First-principles data

HfZrSnN (space group P-6m2), v_{N}[0] defect, periodic cell with 32 atoms
functional: r²SCAN
mean outward shift of the defect site's first shell of neighbours: 0.005 Å
largest shift of a host atom: 0.027 Å

Ti₂PdSi₂ (space group P4/mbm), Pd_{Ti}[0] defect, periodic cell with 30 atoms
functional: r²SCAN
mean outward shift of the defect site's first shell of neighbours: -0.003 Å
largest shift of a host atom: 0.081 Å

In₅AlP₄Sb₂ (space group Pmm2), In_{P}[0] defect (site 1 of 3), periodic cell with 24 atoms
functional: r²SCAN
mean outward shift of the defect site's first shell of neighbours: 0.175 Å
largest shift of a host atom: 0.306 Å

Sc2GeSe4 (space group R3m), neutral Ge-on-Se antisite (site 2 of 4), 28-atom cell
functional: r²SCAN+rVV10
mean outward shift of the defect site's first shell of neighbours: 0.010 Å
largest shift of a host atom: 0.071 Å

ordered ZnGe₀.₅Si₀.₅N₂ (space group Pm), v_{Zn}[0] defect (4-fold site), periodic cell with 32 atoms
functional: r²SCAN
mean outward shift of the defect site's first shell of neighbours: 0.056 Å
largest shift of a host atom: 0.141 Å

Hf₃RhCoCuAl₃ (space group P-6), Al_{Hf}[0] defect, periodic cell with 27 atoms
functional: r²SCAN
mean outward shift of the defect site's first shell of neighbours: -0.055 Å
largest shift of a host atom: 0.193 Å

La₂Cu₃ZnAl₄ (space group P-4m2), Zn_{Cu}[0] defect (4-fold site), periodic cell with 30 atoms
functional: r²SCAN
mean outward shift of the defect site's first shell of neighbours: 0.069 Å
largest shift of a host atom: 0.070 Å

Sr5Ga5Bi (space group P-6m2), neutral Sr vacancy (5-fold site), 33-atom cell
functional: r²SCAN
mean outward shift of the defect site's first shell of neighbours: 0.004 Å
largest shift of a host atom: 0.334 Å